Computed values

Q: What does r2SCAN on HSE06 geometries give for a B–Mn defect pair (B$_\text{Ga}$–Mn$_\text{Ga}$) in gallium nitride (charge +2, spin 1, about Cs symmetry, nucleus: Mn with 4 N at 1.69 to 1.85 Å, part of the defect and with the most spin) (remark: transition-metal guests' couplings missed their lab check; the orbital term is left out, and may be large)?
A: The isotropic part of the manganese-55 hyperfine interaction is -59.8 MHz and the uniaxial hyperfine parameter b of manganese-55 (defined by A∥ = a + 2b) is -26.9 MHz.

Q: What does HSE give for Mn incorporated on the Si sublattice (Mn$_\text{Si}$) in zinc-blende SiGe (space group F$\bar{4}$3m) (an ordered alloy, charge -2, spin 5/2, about Td symmetry, nucleus: Mn with 4 Ge at 2.46 Å, part of the defect and with the most spin) (remark: transition-metal guests' couplings missed their lab check; the orbital term is left out, and may be large)?
A: The isotropic part of the manganese-55 hyperfine interaction is -50.2 MHz and the uniaxial hyperfine parameter b of manganese-55 (defined by A∥ = a + 2b) is 0.00 MHz.

Task: estimate the DD-PBE0 on HSE06 geometries result for Mn incorporated on the Hf sublattice (Mn$_\text{Hf}$) in HZO (space group Pc) (polar orthorhombic phase, Hf and Zr in alternate (001) planes, charge +1, spin 2, about C1 symmetry, nucleus: Mn with 6 O at 1.87 to 1.99 Å, part of the defect and with the most spin) (remark: transition-metal guests' couplings missed their lab check; a state with opposed spins is lower; the ground state is unsure; the orbital term is left out, and may be large).
Answer: isotropic part of the manganese-55 hyperfine interaction -99.4 MHz and uniaxial hyperfine parameter b of manganese-55 (defined by A∥ = a + 2b) -6.05 MHz